Calculated properties

Task: estimate the HSE06 result for an aluminum-on-silicon antisite in Ru3Al2Si3 [P-1] (lattice site 2i, frac. coords [0.46, 0.58, 0.65]).
Answer: charge-state transition level (0/-) referenced to the VBM 0.00 eV and charge-state transition level (0/-) under the CBM 0.60 eV

Q: What does HSE06 give for lanthanum incorporated on the strontium sublattice in SrBe2N2 [I4/mcm]?
A: The charge-state transition level (+/0) referenced to the VBM is 3.02 eV and the charge-state transition level (+/0) under the CBM is 0.04 eV.

Q: What does r2SCAN with HSE06 band edges give for nitrogen incorporated on the oxygen sublattice in Al4SnO7 [Pmn2_1] (4b site (0.22, 0.36, 0.17)) (remark: further charges may be stable)?
A: The no-phonon line energy for electron trapping by the defect in charge state 0 is 2.57 eV, the structural relaxation energy after a defect of charge 0 captures an electron is 1.12 eV, the mean phonon energy of the q → q − 1 electron-capture transition with q = 0 is 73 meV, the classical barrier for nonradiative electron capture in the 0 charge state is 0.47 eV, the emission maximum assuming radiative electron capture by a center of charge 0 is 1.45 eV and the PL FWHM (300 K, electron capture, initial charge 0) is 0.71 eV.

When AlN (P63mc) is measured, the defect level below the conduction band is 250 meV (for Si, donor, activation energy) and the defect level below the conduction band is 0.32 eV (for Si, donor, activation energy, Hall effect).
Task: estimate the r2SCAN with HSE06 band edges result for silicon incorporated on the aluminum sublattice in zincblende AlN.
Answer: charge-state transition level (+/0) referenced to the VBM 4.47 eV and charge-state transition level (+/0) under the CBM 0.08 eV